Calculated properties

r2SCAN+rVV10 gives HoHg(110) [Pm$\bar{3}$m] on top of HgCdTe$_{2}$(112) [P$\bar{4}$m2] [zincblende (110)] a minimum distance across the interface d$_{min}$ of 2.76 angstrom and an interface dipole of -0.509 eV.

r2SCAN+rVV10 predicts that MoTe$_{2}$(001) [P2$_{1}$/m] on top of Ba$_{2}$TiO$_{4}$(010) [P2$_{1}$/c] has a minimum distance across the interface d$_{min}$ of 2.90 angstrom and an interface dipole of 0.586 eV.